Computed values

Crystal & Case & Functional & Remark & Final-state (screening) part of the O 1s shift (relative to the substrate's own line) [eV] \\
\hline
hydroxylated wurtzite ZnO(0001), with 5.6 bridging OH per nm² & surface O atom (bonded to Zn, and to C of the adsorbate; accepting an H bond from O; 0.6 Å above the adsorbate-free surface's top heavy atom) beside intact adsorbed acetylacetone (enol), coverage 0.92 per nm² & r2SCAN ΔSCF on r2SCAN+rVV10 geometries & the slab has an unscreened polarization field; at best metastable, as a reacted form is lower; a bond of the surface opens & 1.01 \\